First-principles data

Calculations on Al7P5Sb2 (R3m) with HSE06 hybrid DFT yield a mean electron mass of 0.33 electron masses.